{"formula": "CuAl2-type Ta2Ni", "sg": "I4/mcm", "case": "Ru substituting for Ni, 1 in 8", "xc": "hybrid DFT (HSE06)", "substitution energy [eV]": -0.2}
{"formula": "Ta2Pt4Ni3", "sg": "C2/m, monoclinic", "case": "(001) surface, thickness t = 15.1 Å", "xc": "DFT (PBEsol)", "density of states within about 0.2 eV of the Fermi level [states/eV per atom]": 0.867}
{"formula": "ZrTi2C3", "sg": "I4/mmm, tetragonal", "case": "(110) surface, thickness t = 6.7 Å", "xc": "HISS", "remark": "doubtful: it includes the strain energy of another functional's geometry", "surface energy [J/m2]": 1.7}
{"formula": "Sr3Au4Cu2", "sg": "C2/m, monoclinic", "case": "(001) surface, thickness t = 8.4 Å", "xc": "DFT (r2SCAN)", "remark": "doubtful", "density of states within about 0.2 eV of the Fermi level [states/eV per atom]": 0.348}
{"formula": "RuO2 (ruthenium dioxide)", "sg": "C2/m, monoclinic", "case": "(100) surface, thickness t = 20.7 Å", "xc": "vdW-DF-cx", "density of states within about 0.2 eV of the Fermi level [states/eV per atom]": 0.584}
{"formula": "IrRhIn2", "sg": "Fm-3m, cubic", "case": "Ir-site Au, 1 out of 8", "xc": "DFT (r2SCAN)", "density of states within about 0.4 eV of the Fermi level [states/eV per atom]": 0.511}
{"formula": "ordered ZnS0.25Te0.25Se0.5", "sg": "Pm, monoclinic", "xc": "hybrid DFT (HSE06)", "onset of strong absorption (10 per μm) [eV]": 3.654, "reflectance at 589 nm [%]": 21.97, "refractive index at 589 nm": 2.764, "extinction coefficient at 589 nm": 0.015, "refractive index at 193 nm": 3.139, "extinction coefficient at 193 nm": 2.510}
{"formula": "B20 CoSi", "sg": "P213", "case": "Ni substituting for Si, 1 in 16", "xc": "DFT (r2SCAN)", "remark": "doubtful: the moment doesn't fit the electron count, so bands are partly filled on this k-mesh", "theoretical gap between filled and empty levels [eV]": 0.000}
{"formula": "In7GaSe8", "sg": "P3m1", "case": "neutral In vacancy (site 7 of 7), 48-atom cell", "xc": "HSE06+D3(BJ)", "remark": "doubtful", "net spin moment of the cell [μB]": 0.500, "largest spin moment on one atom [μB]": 0.036}
{"formula": "SnSb2Te4", "sg": "R-3m", "case": "Ag substituting for Sb, 1 in 8", "xc": "rVV10", "substitution energy [eV]": 0.6}
{"formula": "ordered In0.4Al0.6As", "sg": "Cm, monoclinic", "case": "(010) surface, thickness t = 4.1 Å", "xc": "r²SCAN+rVV10", "electron affinity [eV]": 3.6}
{"formula": "AuAg8", "sg": "I4/mmm", "case": "(100) surface, 12.9 Å film", "xc": "EAM (force field)", "surface energy [J/m2]": 1.1}
{"formula": "Y3Co2Ni", "sg": "P4/mmm", "case": "(110) surface, 4.7 Å film", "xc": "PBEsol+DMFT", "theoretical band gap [eV]": 0.0}
{"formula": "PtVMoSe6", "case": "sheet", "xc": "hybrid DFT (HSE06)", "work function [eV]": 5.7}
{"formula": "Mn4Co3Ni", "sg": "Fmm2, orthorhombic", "xc": "BLYP", "remark": "doubtful: it includes the strain energy of another functional's geometry", "energy of mixing from MnCo and MnNi in the Pmma structure [meV/atom]": 10.08}
{"formula": "Co2SnGe", "sg": "P21/c", "case": "(001) surface, 13.4 Å film", "xc": "DFT (PBEsol)", "work function [eV]": 4.4}